DFT results

- monoclinic HfO2 (P21/c), Ca on Hf's site next to interstitial H, in its lowest form at each charge: hybrid DFT (HSE06) (remark: the pair may not be bound; it may have changed its form; not checked against measurements) transition level above the valence band top at -2% biaxial strain in the (001) plane (-1/-3) 4.649 eV